[r2SCAN meta-GGA] CaInF5 [C2/c, no. 15]: total magnetic moment per atom = 0.00 μ_B/atom
[r2SCAN+rVV10] LiVMoO6 [Cm, no. 8]: total magnetic moment per atom = 0.00 μ_B/atom
[MS2] Sc2NiAl8 [P4/mmm, no. 123]: total magnetic moment per atom = 0.00 μ_B/atom
[r2SCAN+rVV10] AgCuIn2S4 [I-4, no. 82]: total magnetic moment per atom = 0.00 μ_B/atom
[optB86b-vdW] Pt3GeBi5 [P31m, no. 157]: total magnetic moment per atom = 0.00 μ_B/atom
[r2SCAN meta-GGA] CaBi2O5 [Pbca, no. 61]: total magnetic moment per atom = 0.00 μ_B/atom
[r2SCAN+U] SrBi3Fe3TiO12 [P1, no. 1]: total magnetic moment per atom = 0.25 μ_B/atom
[r2SCAN meta-GGA] Sc3P2Te [P63/mmc]: total magnetic moment per atom = 0.00 μ_B/atom
[r2SCAN meta-GGA] B2 ScIr [Pm-3m, no. 221]: total magnetic moment per atom = 0.00 μ_B/atom
[r2SCAN meta-GGA] Sc2TaN3 [Pnma]: total magnetic moment per atom = 0.00 μ_B/atom
[r2SCAN meta-GGA] Pd5Ag2Bi [I4/mmm, no. 139]: total magnetic moment per atom = 0.00 μ_B/atom
[DFT (PBEsol)] MnGa2 [P4/mmm, no. 123] (remark: the magnetic order is undecided): total magnetic moment per atom = 0.41 μ_B/atom
[r2SCAN meta-GGA] YPt2Al [P63/mmc, no. 194]: total magnetic moment per atom = 0.00 μ_B/atom
[r2SCAN meta-GGA] Ti2Ni3Zn [P63/mmc]: total magnetic moment per atom = 0.33 μ_B/atom
[HSE06+D3] Mo8ClF47 [I4mm, no. 107]: total magnetic moment per atom = 0.00 μ_B/atom
[r2SCAN+rVV10] Sr2NiGa [R3m, no. 160]: total magnetic moment per atom = 0.00 μ_B/atom
[r2SCAN meta-GGA] magnesium metastannate [Cmcm, no. 63]: total magnetic moment per atom = 0.00 μ_B/atom
[r2SCAN meta-GGA] Nb3P [I-4, no. 82]: total magnetic moment per atom = 0.00 μ_B/atom
[r2SCAN meta-GGA] Pt4Ag [R-3m, no. 166]: total magnetic moment per atom = 0.00 μ_B/atom
[HSEsol] diopside (calcium magnesium disilicate) [C2/c, no. 15]: total magnetic moment per atom = 0.00 μ_B/atom
[r2SCANh] BaPtTeO6 [P312, no. 149]: total magnetic moment per atom = 0.00 μ_B/atom
[r2SCAN meta-GGA] YIr2P [Pnma, no. 62]: total magnetic moment per atom = 0.00 μ_B/atom
[HSE06 hybrid DFT] LaBiO3 [R3c, no. 161]: total magnetic moment per atom = 0.00 μ_B/atom
[r2SCAN+U] Sr7ZnW16O48 [Cm, no. 8]: total magnetic moment per atom = 0.00 μ_B/atom
[r2SCAN meta-GGA] NbAu [Cmme, no. 67]: total magnetic moment per atom = 0.00 μ_B/atom
[r2SCAN meta-GGA] UVC2 [R-3m]: total magnetic moment per atom = 0.00 μ_B/atom
[HSE06+D3] Ge3Te2Se [P-3m1]: total magnetic moment per atom = 0.00 μ_B/atom
[r2SCAN+rVV10] La2MgGeO6 [R-3]: total magnetic moment per atom = 0.00 μ_B/atom
[vdW-DF3-opt2] InSbSe [Pnma, no. 62]: total magnetic moment per atom = 0.00 μ_B/atom
[r2SCAN+D4] Si4SeS3 [P-1]: total magnetic moment per atom = 0.00 μ_B/atom
[r2SCAN meta-GGA] Hf2V3Co [P63/mmc, no. 194]: total magnetic moment per atom = 0.04 μ_B/atom
[r2SCAN+rVV10] Sr3NiZn2 [Pnma, no. 62] (remark: the magnetic order is undecided): total magnetic moment per atom = 0.05 μ_B/atom